Calculated properties

[r²SCAN] Cu on the Si site at the Σ11 (113)[1-10] symmetric tilt grain boundary in fluorite CoSi2, area per solute atom of 0.94 nm² (remark: not checked against measurements): segregation energy at the most stable site, relative to a substitutional site in bulk CoSi2 (negative = favorable segregation) = -1.27 eV
[optB88-vdW//r2SCAN+rVV10] bare W(110), reaction HfI4 → HfI3* + I* at a full inhibitor layer of trimethoxy(propyl)silane (bound by Si(nPr)(OMe)3 → SiC5H13O2* + CH2O* + ½ H2; 2.0 per nm²), 1.48 nm² cell (remark: not checked against measurements; from a constrained structure, not a true saddle; the inhibitors move aside, over an unknown barrier): energy of the transition state with respect to the separated reactants = -0.36 eV, activation barrier relative to the adsorbed state = 0.56 eV, transition-state energy difference between the inhibited and uninhibited surfaces (inhibited − uninhibited, each at its best site) = 4.11 eV
[B2GP-PLYP-D3(BJ)//ωB97X-D3(BJ)] gaseous TiCl2I⁻, triplet, anion of: dichloroiodotitanium (remark: the singlet is spin-contaminated, so the true gap is probably about twice this): triplet-to-singlet electronic energy change = 0.33 eV
[rev-vdW-DF2] decomposition of surface-bound BCl3 to surface-bound BCl2 and chlorine adatom on Mo(110) (remark: this method missed its lab check): forward barrier E_a,fwd, referenced to the adsorbed reactant = 0.08 eV, transition-state energy referenced to the vapor-phase reactant = -2.07 eV
[r²SCAN] sapphire (aluminium oxide), substitutional carbon impurity at the oxygen site, defect charge of +2 (remark: such values missed their lab check): initial-state chemical shift of the oxygen 1s binding energy for one atom 1.9 Å from the centre of the defect, referenced to the perfect lattice = 2.77 eV, initial-state chemical shift of the oxygen 1s binding energy for one atom 2.0 Å from the centre of the defect, referenced to the perfect lattice = 2.73 eV, oxygen 1s initial-state core-level shift (CLS) in binding energy with respect to the pristine crystal, for the one atom with the lower value among 2 inequivalent types 2.6 Å from the center of the defect = 0.80 eV, initial-state ΔE_B(O 1s) w.r.t. perfect crystal (one atom at r = 2.6 Å from defect center, higher-valued of 2 site types at this r) = 0.98 eV, initial-state O 1s core-level binding energy shift relative to pristine bulk for an atom 2.8 Å from the defect center (3rd highest value among 3 inequivalent site types at that distance) = 0.38 eV, initial-state ΔE_B(O 1s) w.r.t. perfect crystal (one atom at r = 2.8 Å from defect center, 2nd highest value of 3 site types at this r) = 0.49 eV
[ωB97M-V//ωB97X-D3(BJ)] the gas-phase dissociation PhCHO⁺ → Ph + HCO⁺, parent molecule: benzaldehyde (remark: not checked against measurements): energy of dissociation at 0 K = 3.05 eV
[LAK on r2SCAN geometries] amorphous In-Ga-Zn oxide (In:Ga:Zn = 2:1:3), Zn atom (bonded to 4 O at 1.88 to 2.07 Å), defect-free, quenched sample 1 (remark: such values missed their lab check; a learned potential made the glass): electric quadrupole interaction constant C_Q(⁶⁷Zn) = -23.9 MHz
[TASK on r2SCAN geometries] P-4m2 phase of Si3Ge with aluminum substituted for 0.694% of its silicon atoms (2.5×10²⁰ dopants per cm³), ordered alloy, periodic array of neutral dopants, site beside 2 Si and 2 Ge, at the undoped r2SCAN lattice, site symmetry mm2, no spin-orbit coupling (remark: not checked against measurements; another form is close in energy, and other methods may prefer it): host-core-aligned shift of the valence band maximum (VBM) with doping = 0.058 eV, Bloch spectral weight of the VB edge = 93 %, atom-projected weight of Al at the valence band edge E_V = 1.3 %, CBM shift upon doping, with host-core alignment = 0.019 eV, CBM spectral weight = 99 %, Al-projected weight of the conduction-band edge = 0.3 %
[ωB97M-V//ωB97X-D3(BJ)] an intermediate of the gas-phase ligand exchange SiCl4 + AlH(CH3)2 → SiHCl3 + Al(CH3)2Cl, singlet, with both the old and the new bonds (remark: not checked against measurements): relative enthalpy ΔH at 298 K (isolated reactants taken as zero) = -4.9 kJ/mol
[RPBE on r2SCAN geometries] nickel monoaluminide (space group Pm-3m), substitutional Cr on the Al sublattice at an anti-phase boundary on (112), one half-crystal displaced by 1/2[11-1] relative to the other (remark: not checked against measurements): E_seg at the site nearest the fault plane, negative for binding = -0.261 eV
[rev-vdW-DF2//r2SCAN+rVV10] a-TiO2 (4.1 OH/nm²), H2 adsorbed on a full inhibitor layer of ethanol (bound by EtOH + OH* → C2H5O* + H2O; 4.1 per nm²), 1.46 nm² supercell (remark: r2SCAN+rVV10 missed its lab check on layers' densities and losses; one patch of a glass that a learned potential made): molecular E_ads, negative for exothermic adsorption = -0.08 eV
[transition-state theory on HSE06-D3(BJ) on r2SCAN+rVV10 geometries] one CO molecule on free-standing graphene with a ten-atom hole (two fused rings) whose 8 rim atoms each carry one H (remark: not checked against measurements; rough, by a factor of ten or more; no tunnelling): per-pore rate of crossing the membrane barrier as log₁₀(r/s⁻¹), from the free gas at 25 °C and 1 bar = -0.1, per-pore rate of crossing the membrane barrier as log₁₀(r/s⁻¹), from the free gas at 400 °C and 1 bar = 3.4
[LAK ΔSCF on r2SCAN geometries] amorphous InGaZnO4 quenched at 270 K/ps, In atom (neighbours O at 2.01, 2.11, 2.15, 2.19 and 2.37 Å; nearest metal Ga at 3.00 Å; 2.38 Å from the defect) at an O vacancy (charge +2; the missing O was bonded to 1 In, 1 Ga and 2 Zn; nearest metals Ga at 2.2 Å, In at 2.4 Å, Zn at 2.7 Å, Zn at 2.9 Å and Ga at 3.3 Å) (remark: not checked against measurements; a learned potential made the glass; without the cell's charged background, about 0.2 eV higher per unit of positive charge): E_B(In 3d) − ⟨E_B(In 3d, defect-free film)⟩ = 0.83 eV
[optB88-vdW//rev-vdW-DF2] overlayer of O atoms on TiSi(210) (Si termination, b < c < a), surface cell area 0.97 nm² (remark: not checked against measurements; the surface itself rearranges): mean reaction energy per adsorbate for forming the adlayer from O2(g), at 10.3 nm⁻² = -3.95 eV, mean reaction energy per adsorbate for forming the adlayer from O2(g), at 12.3 nm⁻² = -3.90 eV, mean reaction energy per adsorbate for forming the adlayer from O2(g), at 14.4 nm⁻² = -3.88 eV
[r2SCAN on r2SCAN+rVV10 geometries] low-density SiO2 glass, reaction Si-O + H2O → Si-OH + H-O of one molecule with one Si-O bond, a single typical 1.63 Å bond between the attacked Si (bound to 4 O) and the leaving O (bound to 2 Si, bond angle 127°) (remark: not checked against measurements; the glass is a bond-switching model): relative energy ΔE of the reactant complex (free gas + empty glass = 0) = -0.33 eV
[PBEsol on rescaled r2SCAN geometries] Ag (space group Fm-3m), free-standing 0.71 nm thick (111) film, 3 atomic layers, 300 K, current along [1-21] (remark: not checked against measurements): ballistic conductance per unit width = 8.27 G₀/nm, ballistic conductance per unit cross-sectional area = 0.913 ×10¹⁵ S/m², Sharvin conductance per unit area relative to the bulk value = 1.03, electrical conductivity normalized to the bulk value for the same constant relaxation time = 1.00
[rev-vdW-DF2//r2SCAN+rVV10] Cl2 on β-Si3N4(0001) with 6.0 F and 6.0 NH per nm², adsorbed as the whole molecule, 0.67 per square nanometre (remark: not checked against measurements): adsorption energy (negative if bound) = -0.28 eV
[harmonic transition-state theory on r2SCAN+rVV10//rev-vdW-DF2] decomposition of adsorbed SiClOC(CH3)(CHC(CH3)(O)) to adsorbed acetylacetonate and adsorbed SiCl on the ruthenium/silicon-terminated (110) face of RuSi in the CsCl structure, acac: acetylacetonate (remark: the same calculation in rev-vdW-DF2 missed its lab check on barriers; no saddle was found on the path): log10 of the rate constant of the forward reaction in s⁻¹ at 200 °C = 6.3, log10 of the rate constant of the forward reaction in s⁻¹ at 300 °C = 7.7, log10 of the rate constant of the forward reaction in s⁻¹ at 400 °C = 8.7, base-10 logarithm of the per-site reverse rate constant in s⁻¹ at 300 °C and unit coverages = 11.4
[ωB97X-D3(BJ)] transition state of the gas-phase reaction Si(CH3)3(N(CH3)2) + Si(OCH3)(OSiH3)3 → Si(CH3)3(OCH3) + Si(OSiH3)3(N(CH3)2), singlet path; second reactant: a molecular model of a methoxy group; surface modeled: silica: modulus of the imaginary frequency ω‡ = 62 cm^-1, total Hirshfeld charge of the reactant 1 fragment = 0.16 e
[HISS] self-trapped holes (peroxide, charge state +2) in amorphous In-Ga-O (In:Ga = 1:1), on atoms up to a few Å from a valence-band-edge O atom initially bound to Ga at 1.88 Å and to In at 2.06 and 2.08 Å, Fermi energy at the conduction band edge, with respect to the perfect film (remark: a learned potential made the glass; not checked against measurements, and a related check on crystals missed; one site in one model): E_f (q = +2) = 4.45 eV
[scalar-relativistic r2SCAN] isolated Cr⁰–Ni⁰ atom pair, lowest state found, V(r)/(Z_1Z_2e²/4πε_0r) (remark: not checked against measurements): interatomic screening function at 0.25 Å separation = 0.190, interatomic screening function at 0.3 Å separation = 0.147, interatomic screening function at 0.35 Å separation = 0.116, interatomic screening function at 0.4 Å separation = 0.0943, interatomic screening function at 0.45 Å separation = 0.0747, interatomic screening function at 0.5 Å separation = 0.0578
[ωB97X-D3(BJ)] transition state of the gas-phase reaction Hf(CH3)2Cp2 + SiH(OSiH3)3 → Hf(Si(OSiH3)3)(CH3)2Cp + CpH, singlet path; second reactant: a molecular model of a hydride; surface modeled: silica: modulus of the imaginary frequency ω‡ = 56 cm^-1, r(Hf–H) for the extra bond linking the two reactants = 2.18 angstrom, Hf–H Mayer BO (additional inter-reactant bond) = 0.14, total Hirshfeld charge of the reactant 1 fragment = 0.21 e
[CCSD(T)//ωB97X-D3(BJ)] gas-phase reaction e + Al(GeH3)Cl2 → GeH3⁺ + AlCl2 + 2e (remark: not checked against measurements): thermochemical threshold at 0 K = 10.96 eV
[transition-state theory on HSE06-D3(BJ)//r2SCAN+rVV10] otherwise H-saturated Si(111), reaction SiH3Cl(g) → SiH3* + Cl* (dissociative adsorption) at two neighbouring top atoms (bare Si and bare Si), 1.15 nm² surface cell (remark: r2SCAN+rVV10 missed its lab check on barriers): log10(rate/s⁻¹) per free site from the gas at 1 Torr, 400 °C = 3.4, log10(rate/s⁻¹) per free site from the gas at 1 Torr, 600 °C = 3.1, log10(rate/s⁻¹) per free site from the gas at 1 Torr, 800 °C = 3.0, log10(rate/s⁻¹) per free site from the gas at 1 Torr, 1000 °C = 3.0, lg(k/s⁻¹), adsorbed state → TS, at 400 °C = 10.3, lg(k/s⁻¹), adsorbed state → TS, at 600 °C = 10.5
[LC-ωPBE-D3(BJ)/SMD//B3LYP-D4 with no outer waters] the aqueous conversion of [SiF5(H2O)]⁻ (octahedral, singlet) to [SiF5]⁻ (trigonal bipyramidal, singlet), balanced by liquid water (remark: not checked against measurements): standard Gibbs free energy change at 25 °C = -9.9 kJ/mol
[RPBE//rev-vdW-DF2] CoCp(CO) adsorbed on Co/Si-terminated CoSi(100) (remark: the same calculation in rev-vdW-DF2 missed its lab check; some starts fell apart, so it may be short-lived): formation energy relative to Co(s), CH4(g), H2O(g) and H2(g) = 7.48 eV
[LC-ωPBE-D3(BJ)/SMD//B3LYP-D4] Si(OH)2F–CH3 + OH⁻(aq) (Si–C cleavage, low-k SiCOH cluster model), extra explicit waters: 3, etchant: 1 M, mechanism: associative (remark: this method missed its lab check): Gibbs free energy of activation ΔG‡ at 25 °C for the greatest climb from the reactants or any previously reached minimum = 144.5 kJ/mol, base-10 logarithm of the per-bond Eyring rate in s⁻¹ at 25 °C and an etchant concentration of 1 mol L⁻¹ = -12.5
[PW6B95-D3(BJ)//ωB97X-D3(BJ)] reactant complex of the gas-phase reaction Al(CH3CH(CH3)O)(CH3)2 + Si(OOH)(OSiH3)3 → Al(OOSi(OSiH3)3)(CH3CH(CH3)O)(CH3) + CH4, singlet; second reactant: a molecular model of a hydroperoxide; surface modeled: silica (remark: not checked against measurements): relative enthalpy ΔH at 298 K (isolated reactants taken as zero) = -102.1 kJ/mol
[LDA on r2SCAN+rVV10 geometries] substrate-free Hf0.5Zr0.5O2 film 8 cation layers thick, cut parallel to the (101) plane of the tetragonal P42/nmc crystal, indices defined for lattice constants 3.6, 3.6, 5.2 Å, hafnium and zirconium occupying alternate planes, double-sided adsorption with 4 H2O per side in a 45 Å² cell (remark: not checked against measurements): excess energy over the bulk monoclinic (P21/c) polymorph and free H2O molecules at 0 K = -31.9 meV per cation, parent bulk phase energy with the monoclinic (P21/c) bulk set to zero = 84.7 meV per cation
[PBE0-D4//rev-vdW-DF2] solid C10H24Cl2N6Si (SMILES CN(C)C(=N[Si](Cl)(Cl)N=C(N(C)C)N(C)C)N(C)C), hypothetical molecular crystal, P21/c, primitive cell containing 4 f.u., structure prototype: the Ge analog (remark: the same calculation in rev-vdW-DF2 missed its lab check on differences between like compounds): electronic sublimation energy (no vibrational corrections) = 123.0 kJ/mol, latent heat of sublimation at 298 K, estimated by subtracting 2RT from the static energy = 118.0 kJ/mol, D4 dispersion contribution to the static sublimation energy = 121.9 kJ/mol
[RPBE//rev-vdW-DF2] cyclo-CH2CH2CH2CHCHCH adsorbed on Ru(10-15) (remark: the same calculation in rev-vdW-DF2 missed its lab check): formation energy (reference species: CH4(g), H2(g)) = 5.44 eV
[DD-r2SCAN] monoclinic ZrO2 (space group P21/c), Te on O's site, on the O site with 3 Zr neighbours at a mean 2.09 Å, net spin 1 μB at charge +1 and 0 μB at charge 0 (remark: it has rearranged away from the named sites; one charge is never the lowest (negative U); such barriers missed their lab check, and real ones can be far lower): classical electron-capture energy barrier from the crossing of the configuration-coordinate curves, initial charge +1 = 0.73 eV, ΔE_b for e⁻ capture (Marcus), initial charge state +1 = 0.88 eV